First-principles data

HSEsol predicts that PMCA Cu2ZnSnS4 has a computed minimum direct band gap of 1.180 eV.
DD-RSH-CAM predicts that Ga2AlBP4 [Amm2] has a computed minimum direct band gap of 1.693 eV.
HSE predicts that LiSc2TaO6 [R3] (+2.25% biaxial strain in the (0001) plane) has a computed minimum direct band gap of 5.907 eV, an E(ε) − E(0) of 11.84 meV/atom and a mean in-plane stress σ∥ (positive = tensile) of 7.093 GPa.
HISS predicts that rhombohedral CdMg6S7 [R3m] has a computed minimum direct band gap of 3.939 eV and a harmonic average of the effective mass of holes over crystal directions of 0.647 m_e.
PBE0 predicts that CsCaP [P4/nmm] (at 4 GPa) has a computed minimum direct band gap of 3.743 eV.
CAM-B3LYP predicts that rhombohedral NaNCO [R-3] has a computed minimum direct band gap of 9.288 eV.
HSE gives tetragonal AuGaSe2 [I-42d] a computed minimum direct band gap of 0.228 eV.
WC gives monoclinic Ga2O3 a computed minimum direct band gap of 2.023 eV. In experiments on it, the smallest direct gap is 4.9 eV (β, ARPES).
HSE gives monoclinic Mg2Si2P3Sb [C2] (in the unit cell of Mg2Si2P3As) a computed minimum direct band gap of 1.435 eV.
LDA gives In2AlPSb2 [Cm] a computed minimum direct band gap of 0.280 eV.
LDA predicts that monoclinic Mg2ZnS3 [Cc] has a computed minimum direct band gap of 2.574 eV.
HSE predicts that tetragonal In3GaSb4 [I-42m] has a computed minimum direct band gap of 0.331 eV and a harmonic average of the effective mass of holes over crystal directions of 0.049 m_e.
WC gives MgLuNS [P4/mmm] a computed minimum direct band gap of 0.892 eV.
HSE predicts that rhombohedral Pb3SnO6 [R-3] (under 6 GPa) has a computed minimum direct band gap of 3.015 eV.
WC gives ScAlTa2O8 [Cmmm] a computed minimum direct band gap of 2.222 eV.
HSE predicts that monoclinic Cd2C3 [C2/m] has a computed minimum direct band gap of 0.915 eV.
AM05 gives CsAgO2 [C2/c] a computed minimum direct band gap of 1.439 eV.
PBEsol+D3(BJ) predicts that InGa3P4 [R3m] (on the lattice of InGa3As4) has a computed minimum direct band gap of 0.316 eV.
HSE gives monoclinic ScInGa2N4 [P2/m] a computed minimum direct band gap of 2.027 eV.
DD-RSH-CAM gives tetragonal RbMgH2F [P4/mmm] (ε_[110] = +0.75%, uniaxial) a computed minimum direct band gap of 6.813 eV.
LDA predicts that NaSrInF6 [P312] (at 2.5 GPa) has a computed minimum direct band gap of 5.736 eV.
DSH+SOC gives tetragonal PbO2 [I4/m] (ε_[110] = -3%, uniaxial) a computed minimum direct band gap of 2.462 eV.
OFR2 gives tetragonal BeZn3Te4 [P-4m2] ((100) biaxial strain, ε = -1.2%) a computed minimum direct band gap of 1.930 eV.
r²SCAN predicts that hexagonal H4NF (under 3 GPa) (remark: doubtful: it relaxed to a cell whose proportions differ from the given one's by over 8%) has a computed minimum direct band gap of 7.114 eV.